SrCa<sub>2</sub>Pd<sub>2</sub> [P4/mbm, No. 127] by SCAN+rVV10 -> N(E) within ~0.4 eV of E<sub>F</sub> 0.396 states/eV per atom
HfSeTe [Cm] by DFT-LDA -> N(E) within ~0.2 eV of E<sub>F</sub> 0.183 states/eV per atom